Computed values

* ordered PbSi1.5Ge1.5 (#8): PBEsol bulk modulus 57 GPa
* NaYIn2Cl6 (R3): PET-MAD-S 1.6 (machine-learned potential) bulk modulus 17 GPa